Relaxed structures from a DFT study of Nb on Sb's site in BiSbTe3 (P2/m)

They can include metastable forms and reference structures, such as a clean host or a free molecule. Learned potentials proposed many of the starting structures, and made any amorphous part.

A periodic cell (Bi10NbSb9Te30, charge +2), relaxed in r2SCAN+rVV10 with forces of up to 0.15 eV/Å left:
50
Lattice="-7.5259 8.6777 0.0044 5.0161 4.3389 10.3884 2.5098 8.6777 -10.3928" pbc="T T T"
Sb 1.282 10.858 -8.404
Bi -2.52 13.002 -8.403
Te 0.096 8.708 -6.675
Te 0.099 13.033 -6.707
Te 3.709 10.851 -6.629
Te -3.832 15.189 -6.625
Te -1.209 6.49 -3.799
Te -5.098 13.035 -3.659
Te -1.196 15.196 -3.747
Te -1.023 10.863 -3.567
Te 2.328 8.833 -3.543
Te 2.374 12.857 -3.529
Bi 5.079 13 -2.054
Sb 1.175 6.483 -1.999
Bi -2.532 8.619 -2.03
Sb -6.276 10.823 -2.011
Bi -2.515 13.072 -1.976
Sb 1.254 15.18 -1.986
Bi -2.489 17.368 -2.046
Nb 1.218 10.839 -1.924
Te 0.088 8.838 -0.162
Te 3.577 10.858 -0.169
Te 0.129 12.871 -0.138
Te 0.014 17.348 -0.053
Te 0.008 4.345 -0.049
Te -3.755 6.52 -0.035
Te 3.741 6.507 -0.027
Te -3.752 10.832 -0.011
Te 3.769 15.184 -0.009
Te 0.009 21.671 -0.006
Bi 2.488 4.338 2.006
Sb -1.238 6.481 2.028
Bi -5.023 8.707 2.02
Bi 2.488 8.701 2.04
Sb -1.237 10.849 1.985
Sb -1.263 15.203 1.987
Sb 6.346 10.898 2.054
Bi 2.5 13.016 2.056
Te 5.11 8.623 3.665
Te -2.402 8.68 3.665
Te -2.414 12.985 3.659
Te 1.204 15.191 3.727
Te 1.224 6.507 3.752
Te 1.209 10.834 3.774
Te 3.822 6.482 6.597
Te -3.704 10.844 6.609
Te -0.094 8.659 6.69
Te -0.064 13.027 6.678
Bi 2.509 8.636 8.333
Sb -1.263 10.825 8.374

A periodic cell (Bi10NbSb9Te30, atomic moments summing to 1.4 μB), relaxed in r2SCAN+rVV10 with forces of up to 0.17 eV/Å left:
50
Lattice="-7.5259 8.6777 0.0044 5.0161 4.3389 10.3884 2.5098 8.6777 -10.3928" pbc="T T T"
Sb 1.287 10.883 -8.418
Bi -2.549 13.022 -8.425
Te 0.094 8.688 -6.671
Te 0.092 13.025 -6.72
Te 3.717 10.856 -6.617
Te -3.843 15.206 -6.622
Te -1.207 6.494 -3.805
Te -1.199 15.178 -3.771
Te -5.088 13.039 -3.686
Te 2.349 8.784 -3.563
Te -1.089 10.863 -3.612
Te 2.386 12.906 -3.538
Bi -2.499 8.655 -2.064
Bi 5.06 12.991 -2.067
Bi -2.513 17.346 -2.059
Sb 1.218 6.49 -2.027
Sb -6.273 10.832 -1.99
Bi -2.49 13.03 -2.014
Sb 1.247 15.174 -2
Nb 1.235 10.846 -1.917
Te 0.07 8.799 -0.105
Te 3.637 10.858 -0.109
Te 0.083 12.893 -0.087
Te -0.006 4.313 -0.014
Te -3.766 6.51 -0.016
Te 3.734 6.518 0
Te -3.755 10.833 -0.01
Te 3.772 15.19 -0.005
Te -0.005 17.354 -0.008
Bi 2.5 4.345 2.019
Sb -1.247 6.494 2.031
Bi -5.032 8.707 2.021
Bi 2.507 8.685 2.008
Sb -1.211 10.846 1.954
Sb 6.321 10.883 2.043
Bi 2.525 13.021 2.032
Sb -1.243 15.196 1.994
Te 5.121 8.628 3.672
Te -2.414 8.653 3.671
Te -2.412 12.997 3.664
Te 1.202 15.192 3.727
Te 1.212 6.502 3.755
Te 1.211 10.852 3.754
Te 3.819 6.497 6.604
Te -3.712 10.832 6.602
Te -0.089 8.663 6.69
Te -0.077 13.026 6.685
Bi 2.523 8.654 8.347
Sb -1.263 10.821 8.399
Te -2.497 13.003 10.387

A periodic cell (Bi10NbSb9Te30, charge -2), relaxed in r2SCAN+rVV10 with forces of up to 0.16 eV/Å left:
50
Lattice="-7.5259 8.6777 0.0044 5.0161 4.3389 10.3884 2.5098 8.6777 -10.3928" pbc="T T T"
Sb 1.303 10.94 -8.436
Bi -2.51 13.032 -8.445
Te 0.096 13.022 -6.711
Te 0.092 8.608 -6.642
Te 3.674 10.846 -6.609
Te -3.865 15.19 -6.635
Te -1.212 6.488 -3.816
Te -1.209 15.202 -3.716
Te -5.076 13.057 -3.635
Te 2.333 8.904 -3.486
Te -1.003 10.951 -3.507
Te 2.349 12.879 -3.51
Bi -2.484 8.67 -2.102
Bi 5.075 13.006 -2.099
Sb 1.209 6.428 -2.047
Sb 1.257 15.159 -1.972
Bi -2.512 17.369 -1.995
Sb -6.246 10.79 -1.931
Nb 1.252 10.868 -1.934
Bi -2.511 13.113 -1.908
Te 0.116 8.836 -0.091
Te 3.607 10.886 -0.09
Te 0.096 12.863 -0.057
Te -0.01 4.292 0.003
Te -3.788 6.524 -0.02
Te 3.7 6.544 0.033
Te -3.737 10.828 0.015
Te 3.761 15.172 -0.007
Te -0.029 17.323 0.03
Te -0.003 21.678 0.009
Bi 2.521 4.337 2.05
Bi -5.076 8.693 2.032
Sb -1.217 10.845 1.961
Sb 6.298 10.861 2.039
Sb -1.239 15.186 1.987
Sb -1.258 6.527 2.05
Bi 2.501 8.723 2.053
Bi 2.57 13.039 2.09
Te -2.446 8.599 3.68
Te 5.164 8.565 3.684
Te -2.451 12.94 3.695
Te 1.198 15.201 3.73
Te 1.188 6.505 3.761
Te 1.183 10.873 3.779
Te 3.836 6.497 6.626
Te -3.713 10.824 6.608
Te -0.103 8.666 6.729
Te -0.056 13.038 6.725
Bi 2.53 8.659 8.374
Sb -1.287 10.789 8.443

A periodic cell (Bi10NbSb9Te30, charge -2, atomic moments summing to 1.5 μB), relaxed in r2SCAN+rVV10 with forces of up to 0.13 eV/Å left:
50
Lattice="-7.5259 8.6777 0.0044 5.0161 4.3389 10.3884 2.5098 8.6777 -10.3928" pbc="T T T"
Sb 1.299 10.89 -8.46
Bi -2.548 13.031 -8.446
Te 0.088 8.661 -6.69
Te 0.084 13.004 -6.745
Te 3.702 10.84 -6.633
Te -3.852 15.192 -6.624
Te -1.196 6.5 -3.784
Te -1.21 15.17 -3.763
Te -5.072 13.061 -3.685
Te 2.361 8.818 -3.564
Te -1.075 10.878 -3.601
Te 2.374 12.915 -3.569
Bi -2.49 8.687 -2.06
Bi 5.032 12.989 -2.087
Bi -2.529 17.329 -2.064
Sb 1.251 6.497 -2.022
Sb -6.271 10.814 -1.985
Bi -2.503 13.017 -1.998
Sb 1.267 15.149 -2.017
Nb 1.261 10.86 -1.888
Te 0.068 8.793 -0.101
Te 3.663 10.858 -0.067
Te 0.055 12.905 -0.057
Te 0.006 4.315 -0.012
Te -3.769 6.509 -0.016
Te 3.749 6.524 0.008
Te -3.767 10.832 -0.002
Te 3.764 15.175 -0.012
Te -0.014 17.36 -0.005
Bi 2.516 4.349 2.029
Sb -1.261 6.494 2.025
Bi -5.037 8.694 2.023
Bi 2.503 8.683 1.996
Sb -1.215 10.866 1.953
Sb 6.333 10.887 2.013
Bi 2.538 13.013 2.029
Sb -1.218 15.23 2.002
Te -2.445 8.599 3.677
Te 5.109 8.623 3.665
Te -2.416 12.981 3.664
Te 1.221 15.21 3.731
Te 1.193 6.488 3.759
Te 1.197 10.849 3.75
Te 3.811 6.497 6.608
Te -3.711 10.827 6.601
Te -0.086 8.673 6.7
Te -0.068 13.056 6.691
Bi 2.535 8.67 8.357
Sb -1.283 10.806 8.416
Te -2.504 13.007 10.38

A periodic cell (Bi10NbSb9Te30, charge -1, atomic moments summing to 2 μB), relaxed in r2SCAN+rVV10 with forces of up to 0.13 eV/Å left:
50
Lattice="-7.5259 8.6777 0.0044 5.0161 4.3389 10.3884 2.5098 8.6777 -10.3928" pbc="T T T"
Sb 1.285 10.891 -8.44
Bi -2.553 13.027 -8.43
Te 0.084 8.675 -6.676
Te 0.091 13.019 -6.731
Te 3.721 10.859 -6.616
Te -3.841 15.2 -6.619
Te -1.203 6.503 -3.789
Te -1.213 15.162 -3.772
Te -5.084 13.025 -3.691
Te 2.347 8.797 -3.576
Te -1.081 10.859 -3.61
Te 2.372 12.9 -3.565
Bi -2.496 8.678 -2.067
Bi 5.031 12.999 -2.084
Bi -2.525 17.329 -2.074
Sb 1.251 6.502 -2.03
Sb -6.274 10.837 -1.99
Bi -2.482 13.012 -2.014
Sb 1.276 15.158 -2.03
Nb 1.255 10.844 -1.896
Te 0.058 8.783 -0.103
Te 3.663 10.857 -0.082
Te 0.065 12.896 -0.074
Te -0.006 4.308 0
Te -3.766 6.505 -0.008
Te 3.745 6.523 0.006
Te -3.76 10.832 -0.004
Te 3.769 15.181 -0.007
Te -0.011 17.365 -0.001
Sb -1.202 10.855 1.942
Bi 2.502 4.355 2.031
Sb -1.254 6.499 2.025
Bi -5.041 8.7 2.028
Bi 2.499 8.684 1.998
Sb 6.32 10.869 2.018
Bi 2.531 13.015 2.031
Sb -1.223 15.207 2.001
Te -2.419 8.633 3.678
Te 5.119 8.639 3.67
Te -2.403 13.009 3.671
Te 1.214 15.195 3.743
Te 1.203 6.498 3.764
Te 1.21 10.85 3.754
Te 3.804 6.505 6.603
Te -3.725 10.83 6.603
Te -0.085 8.668 6.698
Te -0.088 13.03 6.685
Bi 2.538 8.669 8.352
Sb -1.275 10.827 8.408
Te -2.504 13.011 10.39

A periodic cell (Bi10NbSb9Te30, charge +1, atomic moments summing to 0.8 μB), relaxed in r2SCAN+rVV10 with forces of up to 0.18 eV/Å left:
50
Lattice="-7.5259 8.6777 0.0044 5.0161 4.3389 10.3884 2.5098 8.6777 -10.3928" pbc="T T T"
Te -5.004 17.339 -10.386
Sb 1.285 10.86 -8.4
Bi -2.519 13.015 -8.425
Te 0.089 8.695 -6.676
Te 0.097 13.031 -6.71
Te 3.715 10.851 -6.619
Te -3.82 15.195 -6.631
Te -1.202 6.489 -3.803
Te -1.199 15.202 -3.753
Te -5.099 13.035 -3.674
Te 2.327 8.813 -3.582
Te -1.061 10.856 -3.581
Te 2.385 12.876 -3.534
Bi -2.512 8.639 -2.068
Bi 5.07 12.993 -2.063
Sb 1.199 6.499 -1.997
Sb -6.274 10.825 -2.01
Bi -2.502 13.051 -2.006
Sb 1.245 15.177 -1.975
Bi -2.519 17.36 -2.044
Nb 1.246 10.843 -1.906
Te 0.075 8.82 -0.136
Te 3.607 10.862 -0.122
Te 0.108 12.891 -0.123
Te 0.004 4.331 -0.037
Te -3.762 6.51 -0.021
Te 3.74 6.51 -0.01
Te -3.749 10.832 -0.016
Te 3.776 15.188 -0.007
Te -0.001 17.337 -0.034
Bi 2.49 4.335 2.01
Sb -1.236 6.48 2.022
Bi -5.024 8.707 2.013
Bi 2.501 8.693 2.021
Sb -1.232 10.849 1.977
Bi 2.498 13.025 2.044
Sb -1.257 15.205 2.014
Sb 6.342 10.895 2.051
Te 5.116 8.63 3.676
Te -2.397 8.673 3.662
Te -2.416 12.978 3.667
Te 1.205 15.195 3.731
Te 1.215 6.5 3.752
Te 1.211 10.842 3.76
Te 3.815 6.488 6.595
Te -3.715 10.832 6.607
Te -0.093 8.666 6.692
Te -0.076 13.024 6.67
Bi 2.509 8.647 8.339
Sb -1.261 10.826 8.382

A periodic cell (Bi20NbSb19Te60, atomic moments summing to 1.4 μB), relaxed in r2SCAN+rVV10:
100
Lattice="10.0357 4.3389 -10.3972 -2.5098 13.0166 10.3928 12.5419 4.3389 10.384" pbc="T T T"
Te 7.586 4.333 -6.713
Te 11.226 6.513 -6.649
Te 13.862 6.53 -3.779
Te 9.889 4.491 -3.562
Te 6.492 6.517 -3.59
Te 9.89 8.562 -3.539
Bi 12.548 8.679 -2.054
Bi 5.033 4.349 -2.047
Sb 16.293 6.519 -2.011
Sb 8.784 10.85 -2.018
Nb 8.783 6.515 -1.839
Te 7.597 4.458 -0.119
Te 11.136 6.505 -0.115
Te 7.607 8.567 -0.122
Te 3.758 2.163 -0.016
Te 3.765 6.512 -0.018
Te 15.047 8.684 -0.016
Te 11.293 10.854 -0.013
Te 7.522 13.031 -0.003
Sb 13.828 15.191 1.941
Bi 2.497 4.346 2.009
Bi 10.022 4.339 2.011
Sb 6.295 6.511 1.95
Sb 13.84 6.518 2.012
Bi 2.497 8.664 2.012
Bi 10.021 8.685 2.003
Bi 17.567 8.694 1.986
Sb 21.337 10.846 1.99
Sb 6.273 10.873 2.02
Sb 13.819 10.859 1.968
Bi 10.036 13.026 2.004
Bi 17.557 13.018 2.025
Sb 6.3 15.189 1.965
Bi 10.006 17.364 2.013
Te 12.623 17.372 3.647
Te 5.094 4.344 3.655
Te 1.189 6.496 3.739
Te 8.705 6.506 3.72
Te 16.227 6.497 3.7
Te 5.088 8.654 3.666
Te 12.605 8.675 3.659
Te 8.725 10.842 3.73
Te 16.246 10.838 3.724
Te 5.077 12.985 3.651
Te 12.623 13.017 3.659
Te 20.144 13.006 3.678
Te 8.704 15.18 3.735
Te 16.234 15.192 3.725
Te 3.832 6.514 6.641
Te 11.35 6.517 6.627
Te 3.834 10.85 6.631
Te 11.359 10.854 6.625
Te 3.83 15.201 6.629
Te 11.347 15.201 6.616
Te 18.884 15.203 6.617
Te 7.455 4.355 6.695
Te -0.061 8.692 6.689
Te 7.458 8.689 6.691
Te 14.981 8.694 6.688
Te 7.464 13.032 6.677
Te 14.985 13.025 6.681
Te 14.982 17.375 6.694
Bi 10.048 8.687 8.341
Bi 2.521 13.023 8.347
Bi 10.043 13.022 8.34
Bi 17.58 13.02 8.327
Bi 10.034 17.366 8.33
Bi 17.575 17.363 8.345
Bi 10.039 4.341 8.35
Sb 6.266 6.512 8.394
Sb 13.786 6.514 8.375
Bi 2.517 8.678 8.358
Sb -1.266 10.851 8.39
Sb 6.262 10.856 8.38
Sb 13.79 10.851 8.386
Sb 6.28 15.21 8.355
Sb 13.785 15.191 8.373
Te 12.542 4.34 10.376
Te 8.784 6.517 10.382
Te 5.024 8.686 10.381
Te 12.541 8.676 10.374
Te 8.782 10.849 10.373
Te 1.252 10.854 10.378
Te 5.017 13.021 10.375
Te 12.54 13.014 10.369
Te 8.786 15.192 10.368
Te 16.307 15.186 10.371
Te 12.528 17.356 10.368
Te 16.297 19.528 10.363
Sb 11.294 15.175 12.349
Bi 15.019 17.326 12.349
Sb 11.3 10.841 12.374
Bi 7.519 13.016 12.39
Sb 3.76 15.167 12.384
Te 10.099 13.005 14.058
Te 6.205 15.181 14.115
Te 13.727 15.176 14.108
Te 10.096 17.335 14.052
Te 8.844 15.202 17.021
Te 12.471 17.371 17.078

A periodic cell (Bi20NbSb19Te60, charge +2), relaxed in r2SCAN+rVV10:
100
Lattice="10.0357 4.3389 -10.3972 -2.5098 13.0166 10.3928 12.5419 4.3389 10.384" pbc="T T T"
Te 7.6 4.338 -6.693
Te 11.219 6.516 -6.639
Te 13.88 6.521 -3.774
Te 6.508 6.508 -3.579
Te 9.871 4.522 -3.501
Te 9.872 8.514 -3.493
Bi 5 4.302 -2.013
Sb 16.313 6.513 -2.029
Bi 12.593 8.674 -2.028
Sb 8.745 10.886 -1.991
Nb 8.734 6.513 -1.917
Te 7.623 4.513 -0.173
Te 11.084 6.515 -0.163
Te 7.626 8.512 -0.162
Te 3.762 2.171 -0.038
Te 3.757 6.505 -0.012
Te 15.049 8.681 -0.021
Te 11.289 10.854 -0.008
Te 7.528 13.009 -0.025
Bi 2.475 4.346 2.014
Bi 10.03 4.342 2.025
Sb 6.284 6.517 1.992
Sb 13.834 6.515 2.018
Bi 2.469 8.664 2.016
Bi 10.034 8.684 2.028
Bi 17.574 8.71 1.999
Sb 6.274 10.877 2.017
Sb 13.818 10.861 1.965
Sb 21.341 10.87 1.997
Bi 10.033 13.023 1.998
Bi 17.558 13.024 2.026
Sb 6.29 15.221 1.983
Sb 13.823 15.163 1.964
Bi 9.994 17.351 2.019
Te 5.098 4.372 3.655
Te 8.715 6.52 3.748
Te 16.213 6.511 3.718
Te 5.09 8.658 3.661
Te 12.602 8.693 3.674
Te 16.236 10.848 3.731
Te 8.722 10.852 3.737
Te 5.081 12.994 3.663
Te 12.618 13.046 3.672
Te 20.141 13.012 3.7
Te 8.704 15.195 3.742
Te 16.239 15.204 3.733
Te 12.621 17.398 3.653
Te 1.175 6.503 3.751
Te 3.829 6.492 6.637
Te 11.347 6.511 6.611
Te 3.825 10.821 6.611
Te 11.356 10.858 6.615
Te 3.818 15.175 6.62
Te 11.351 15.205 6.624
Te 18.878 15.194 6.62
Te 7.463 4.343 6.678
Te -0.085 8.659 6.709
Te 7.459 8.674 6.678
Te 14.984 8.669 6.696
Te 7.441 13.03 6.7
Te 14.991 13.019 6.695
Te 14.985 17.358 6.671
Bi 10.039 4.348 8.337
Bi 10.045 8.691 8.329
Bi 2.504 12.998 8.325
Bi 10.035 13.022 8.349
Bi 17.563 17.377 8.327
Sb 6.275 6.507 8.374
Sb 13.766 6.505 8.37
Bi 2.516 8.674 8.353
Sb 6.253 10.834 8.376
Sb 13.777 10.847 8.389
Sb -1.273 10.864 8.384
Bi 17.552 13.052 8.361
Sb 6.224 15.157 8.398
Sb 13.78 15.195 8.37
Bi 10.07 17.373 8.353
Te 5.023 13.036 10.34
Te 12.537 4.337 10.379
Te 8.781 6.515 10.381
Te 5.024 8.688 10.384
Te 12.534 8.674 10.378
Te 1.257 10.859 10.378
Te 8.775 10.851 10.37
Te 12.532 13.016 10.376
Te 8.773 15.197 10.367
Te 16.3 15.176 10.356
Te 12.527 17.359 10.357
Te 16.301 19.522 10.368
Sb 11.295 10.846 12.385
Bi 7.523 13.015 12.391
Sb 3.762 15.164 12.4
Sb 11.288 15.168 12.356
Bi 15.022 17.348 12.383
Te 10.095 13.024 14.063
Te 6.211 15.206 14.122
Te 13.716 15.189 14.119
Te 10.081 17.358 14.06
Te 8.844 15.195 17.008
Te 12.455 17.346 17.06

A periodic cell (Bi20NbSb19Te60, atomic moments summing to 1.4 μB), relaxed in r2SCAN+rVV10:
100
Lattice="10.0357 4.3389 -10.3972 -2.5098 13.0166 10.3928 12.5419 4.3389 10.384" pbc="T T T"
Te 7.594 4.349 -6.704
Te 11.216 6.518 -6.64
Te 13.858 6.513 -3.784
Te 9.897 4.459 -3.569
Te 6.477 6.515 -3.621
Te 9.887 8.547 -3.536
Bi 5.045 4.343 -2.044
Sb 16.292 6.506 -2.015
Bi 12.558 8.67 -2.04
Sb 8.771 10.844 -2.019
Nb 8.765 6.506 -1.901
Te 7.611 4.475 -0.129
Te 11.12 6.508 -0.131
Te 7.598 8.559 -0.114
Te 3.77 2.18 -0.023
Te 3.763 6.512 -0.012
Te 15.046 8.68 -0.022
Te 11.287 10.856 -0.015
Te 7.522 13.034 -0.004
Sb 13.829 15.192 1.946
Bi 2.493 4.343 2.016
Bi 10.027 4.344 2.016
Sb 6.293 6.519 1.956
Sb 13.84 6.518 2.021
Bi 2.492 8.674 2.02
Bi 10.02 8.685 2.001
Bi 17.571 8.695 2.001
Sb 6.273 10.873 2.016
Sb 13.812 10.861 1.978
Sb 21.335 10.85 1.996
Bi 10.03 13.028 2.015
Bi 17.554 13.022 2.028
Sb 6.298 15.189 1.962
Bi 10.002 17.367 2.01
Te 5.091 4.35 3.659
Te 1.185 6.509 3.746
Te 8.711 6.52 3.733
Te 16.224 6.511 3.72
Te 5.093 8.683 3.666
Te 12.609 8.684 3.67
Te 8.713 10.854 3.735
Te 16.238 10.851 3.729
Te 5.084 13.009 3.663
Te 12.613 13.032 3.669
Te 20.141 13.02 3.692
Te 8.708 15.206 3.735
Te 16.235 15.201 3.735
Te 12.616 17.388 3.659
Te 3.828 6.493 6.634
Te 11.358 6.509 6.616
Te 3.831 10.842 6.619
Te 11.362 10.85 6.613
Te 3.838 15.19 6.608
Te 11.354 15.186 6.606
Te 18.886 15.185 6.605
Te 7.456 4.339 6.688
Te -0.066 8.669 6.689
Te 7.461 8.676 6.685
Te 15 8.671 6.69
Te 7.464 13.023 6.673
Te 14.989 13.012 6.677
Te 14.99 17.354 6.682
Bi 10.042 4.341 8.34
Bi 10.053 8.69 8.334
Bi 2.528 13.024 8.342
Bi 10.046 13.023 8.34
Bi 17.579 13.018 8.324
Sb 6.279 15.201 8.346
Bi 10.03 17.354 8.314
Bi 17.578 17.353 8.344
Sb 6.266 6.508 8.385
Sb 13.788 6.51 8.371
Bi 2.518 8.68 8.351
Sb -1.266 10.844 8.387
Sb 13.793 10.85 8.379
Sb 6.261 10.858 8.377
Sb 13.788 15.191 8.375
Te 12.538 4.343 10.378
Te 8.78 6.517 10.38
Te 5.023 8.686 10.385
Te 12.542 8.678 10.373
Te 1.255 10.858 10.377
Te 8.783 10.85 10.374
Te 5.015 13.014 10.382
Te 12.542 13.015 10.373
Te 8.781 15.187 10.373
Te 16.302 15.189 10.376
Te 12.54 17.355 10.377
Te 16.298 19.529 10.362
Sb 11.302 10.844 12.379
Bi 7.518 13.015 12.392
Sb 3.758 15.167 12.402
Sb 11.297 15.179 12.354
Bi 15.024 17.332 12.36
Te 10.1 13.023 14.06
Te 6.213 15.202 14.124
Te 13.723 15.194 14.124
Te 10.086 17.356 14.061
Te 8.845 15.181 17.015
Te 12.476 17.35 17.073

A periodic cell (Bi20NbSb19Te60, charge -1, atomic moments summing to 2 μB), relaxed in r2SCAN+rVV10:
100
Lattice="10.0357 4.3389 -10.3972 -2.5098 13.0166 10.3928 12.5419 4.3389 10.384" pbc="T T T"
Te 7.595 4.339 -6.712
Te 11.221 6.512 -6.641
Te 13.858 6.508 -3.792
Te 6.472 6.504 -3.651
Te 9.897 4.466 -3.579
Te 9.9 8.547 -3.572
Bi 5.041 4.366 -2.081
Bi 12.535 8.681 -2.075
Sb 8.787 10.826 -2.053
Sb 16.286 6.505 -2.015
Nb 8.768 6.505 -1.918
Te 7.593 4.447 -0.111
Te 11.152 6.502 -0.12
Te 7.594 8.557 -0.116
Te 3.765 2.17 -0.014
Te 3.763 6.504 -0.021
Te 15.058 8.677 -0.023
Te 11.292 10.849 -0.028
Te 7.525 13.027 -0.012
Sb 6.307 6.506 1.932
Sb 13.831 15.201 1.942
Bi 2.498 4.334 2.016
Bi 10.021 4.349 1.981
Sb 13.829 6.513 1.997
Bi 2.498 8.666 2.016
Bi 10.022 8.669 1.975
Bi 17.548 8.679 1.997
Sb 21.328 10.833 2
Sb 6.277 10.86 2.001
Sb 13.814 10.854 1.973
Bi 10.03 13.024 2.012
Bi 17.556 13.013 2.024
Sb 6.307 15.173 1.953
Bi 10.022 17.373 2.004
Te 5.085 12.995 3.649
Te 5.096 4.341 3.655
Te 1.189 6.506 3.746
Te 8.712 6.51 3.719
Te 16.224 6.501 3.713
Te 5.096 8.676 3.654
Te 12.607 8.674 3.656
Te 8.713 10.842 3.722
Te 16.238 10.85 3.731
Te 12.615 13.02 3.661
Te 20.141 13.017 3.691
Te 8.717 15.194 3.729
Te 16.238 15.193 3.731
Te 12.627 17.383 3.653
Te 3.828 6.502 6.612
Te 11.36 6.5 6.613
Te 3.832 10.847 6.618
Te 11.356 10.84 6.609
Te 3.837 15.19 6.6
Te 11.354 15.181 6.6
Te 18.889 15.172 6.591
Te 7.456 4.331 6.682
Te -0.065 8.669 6.681
Te 7.459 8.672 6.681
Te 14.986 8.672 6.671
Te 7.462 13.019 6.671
Te 14.984 13.005 6.668
Te 14.989 17.349 6.679
Bi 10.044 4.335 8.338
Bi 2.521 8.677 8.344
Bi 10.05 8.68 8.338
Bi 2.528 13.029 8.343
Bi 10.047 13.02 8.334
Bi 17.582 12.988 8.293
Sb 6.277 15.208 8.33
Bi 17.58 17.339 8.339
Bi 10.024 17.355 8.3
Sb 6.257 6.5 8.38
Sb 13.794 6.509 8.373
Sb -1.267 10.84 8.389
Sb 13.789 10.841 8.374
Sb 6.262 10.853 8.375
Sb 13.789 15.185 8.373
Te 12.541 4.339 10.375
Te 8.783 6.507 10.375
Te 5.024 8.679 10.375
Te 12.543 8.674 10.37
Te 8.783 10.845 10.37
Te 1.259 10.851 10.372
Te 5.016 13.008 10.379
Te 12.541 13.009 10.366
Te 8.783 15.184 10.366
Te 16.301 15.177 10.364
Te 12.538 17.348 10.364
Te 16.305 19.522 10.357
Bi 15.025 17.323 12.344
Sb 11.304 10.837 12.377
Bi 7.513 13.021 12.394
Sb 3.771 15.18 12.382
Sb 11.297 15.185 12.352
Te 10.099 17.361 14.049
Te 10.101 13.023 14.058
Te 6.203 15.195 14.118
Te 13.729 15.189 14.119
Te 8.848 15.176 17.008
Te 12.478 17.349 17.071

A periodic cell (Bi20NbSb19Te60, charge +1, atomic moments summing to 0.8 μB), relaxed in r2SCAN+rVV10:
100
Lattice="10.0357 4.3389 -10.3972 -2.5098 13.0166 10.3928 12.5419 4.3389 10.384" pbc="T T T"
Te 7.598 4.34 -6.699
Te 11.224 6.52 -6.647
Te 13.867 6.519 -3.781
Te 6.488 6.514 -3.591
Te 9.885 4.5 -3.531
Te 9.881 8.521 -3.516
Bi 5.023 4.331 -2.049
Sb 16.301 6.507 -2.021
Bi 12.572 8.669 -2.035
Sb 8.749 10.867 -1.986
Nb 8.763 6.519 -1.882
Te 7.618 4.505 -0.156
Te 11.117 6.514 -0.129
Te 7.605 8.533 -0.135
Te 3.766 2.172 -0.032
Te 3.763 6.51 -0.018
Te 15.049 8.685 -0.018
Te 11.293 10.857 -0.009
Te 7.531 13.012 -0.027
Bi 2.485 4.349 2.004
Bi 10.032 4.343 2.017
Sb 6.287 6.521 1.986
Sb 13.842 6.516 2.016
Bi 2.482 8.671 2.007
Bi 10.027 8.69 2.013
Bi 17.569 8.699 1.996
Sb 6.275 10.883 2.014
Sb 13.822 10.856 1.974
Sb 21.342 10.865 1.991
Bi 10.029 13.027 2.006
Bi 17.56 13.022 2.024
Sb 6.293 15.221 1.986
Sb 13.825 15.167 1.959
Bi 10.004 17.365 2.005
Te 5.097 4.372 3.655
Te 1.184 6.507 3.743
Te 8.713 6.52 3.739
Te 16.223 6.51 3.717
Te 5.093 8.66 3.659
Te 12.61 8.694 3.67
Te 16.245 10.85 3.731
Te 8.717 10.861 3.739
Te 5.086 13 3.662
Te 12.616 13.046 3.669
Te 20.143 13.014 3.694
Te 8.709 15.205 3.738
Te 16.24 15.202 3.733
Te 12.621 17.395 3.652
Te 3.827 6.491 6.638
Te 11.353 6.513 6.611
Te 3.83 10.829 6.616
Te 11.358 10.858 6.612
Te 3.828 15.179 6.613
Te 11.35 15.197 6.613
Te 18.885 15.193 6.613
Te 7.459 4.34 6.682
Te -0.083 8.66 6.712
Te 7.459 8.677 6.68
Te 14.99 8.674 6.681
Te 7.447 13.033 6.696
Te 14.985 13.015 6.675
Te 14.985 17.358 6.675
Bi 10.04 4.347 8.336
Bi 10.048 8.692 8.329
Bi 2.515 13.011 8.333
Bi 10.04 13.025 8.343
Bi 17.564 13.03 8.323
Bi 10.041 17.367 8.328
Bi 17.566 17.366 8.332
Sb 6.271 6.506 8.379
Sb 13.782 6.515 8.367
Bi 2.518 8.677 8.353
Sb 6.258 10.844 8.378
Sb -1.27 10.863 8.384
Sb 13.787 10.853 8.377
Sb 6.247 15.184 8.382
Sb 13.782 15.193 8.373
Te 12.539 4.34 10.374
Te 8.785 6.517 10.379
Te 5.025 8.689 10.382
Te 12.539 8.677 10.374
Te 1.257 10.857 10.375
Te 8.781 10.851 10.372
Te 5.024 13.036 10.351
Te 12.538 13.015 10.373
Te 8.783 15.196 10.371
Te 16.304 15.188 10.371
Te 12.537 17.359 10.373
Te 16.301 19.527 10.362
Sb 11.3 10.848 12.383
Bi 7.524 13.017 12.391
Sb 3.762 15.164 12.398
Sb 11.3 15.179 12.358
Bi 15.024 17.335 12.363
Te 10.099 13.025 14.062
Te 6.211 15.204 14.122
Te 13.726 15.188 14.123
Te 10.088 17.358 14.057
Te 8.844 15.192 17.009
Te 12.467 17.351 17.063
